Computed values

- O interstitial solute at the 64° (8 $\bar{9}$ 1 12)/(3 2 $\bar{5}$ $\bar{1}$8) asymmetric GB in hcp-Ru, stability rank 47 (of 159 sites, from the most stable down) by ML interatomic potential, 0.8 solute atoms per nm² of area: RPBE (remark: not checked against measurements) impurity segregation energy from the most stable site in the ruthenium bulk (negative if the impurity is bound) -1.44 eV